Computed values

DFT (r2SCAN) run on Mg-on-In substitutional defect near the amorphous HfO2/amorphous In3GaZn2O8 heterointerface, z = 1.1 Å into a-In3GaZn2O8 (z = 0 at interface 2), bonding neighbors: 6 O (remark: one site in one model; a metastable level in HSE06; the glass itself may hold the carrier; involves a charge at which the stack's own anions bond to each other; not converged with the cell's size; the same calculation in HSE06 missed its lab check) finished: Et − Ev (+1/0), a-In3GaZn2O8 = 0.61 eV